Simulation summary

InAlB2Sb2P2 (Pmm2, no. 25); HSE06 hybrid DFT (remark: doubtful: the cell and its end members may not have kept one structure); energy of mixing from InAlB2P4 and InAlB2Sb4 in the Pmm2 structure 66.60 meV/atom